DFT results

Q: What does DFT-LDA give for neutral Cd on the Te site (Cd_Te) in ZnCd3S2Te2 (Cmm2, #35) (32-atom cell, from the pure elements) (remark: doubtful: it includes the strain energy of another functional's geometry)?
A: The formation enthalpy is 2.28 eV.

Task: estimate the SCAN result for neutral Ni on the Si site (Ni_Si) in NiCo3Si8 (Pm-3m, #221) (24-atom cell, from the pure elements) (remark: doubtful: it includes the strain energy of another functional's geometry).
Answer: formation enthalpy 1.17 eV

Task: estimate the r2SCAN+SOC result for neutral Mo on the W site (Mo_W) (site 1 of 2) in Mo2W2S3Se5 (P3m1, #156) (36-atom cell, from the pure elements) (remark: doubtful: it includes the strain energy of another functional's geometry).
Answer: formation enthalpy -0.43 eV

Q: What does PBEsol+D3(BJ) give for a neutral Ge interstitial in Ga2Al2GeO8 (C2/m) (26-atom cell, from the pure elements) (remark: doubtful: it includes the strain energy of another functional's geometry)?
A: The formation enthalpy is 4.35 eV.

Q: What does r2SCAN meta-GGA give for a neutral Te-site vacancy (V_Te) (next to 1 Sb and 2 Sc) in a sheet of ScBi2SbSe2Te4 (20-atom cell, from the pure elements) (remark: doubtful: it includes the strain energy of another functional's geometry)?
A: The formation enthalpy is 2.31 eV.

Q: What does DFT (PBE) give for a neutral Hf-site vacancy (V_Hf) (14-fold site) in Sn7CuHf10 (P-31m, #162) (36-atom cell, from the pure elements)?
A: The formation enthalpy is 2.00 eV.

Task: estimate the TPSS result for a neutral N-site vacancy (V_N) (next to 4 Si) in ordered Ge0.5Si2.5N4 (R-3m, #166) (28-atom cell, from the pure elements) (remark: doubtful: it includes the strain energy of another functional's geometry).
Answer: formation enthalpy 5.16 eV

Q: What does PET-MAD-S 1.6 (machine-learned potential) give for a neutral Pt-site vacancy (V_Pt) in L10 PdPt (under -0.5% of biaxial strain in the (001) plane, 32-atom cell, Pd-rich)?
A: The formation enthalpy is 1.11 eV.